Q: What does GGA-PBEsol give for chalcopyrite silver thioaluminate?
A: The static dielectric constant is 8.3.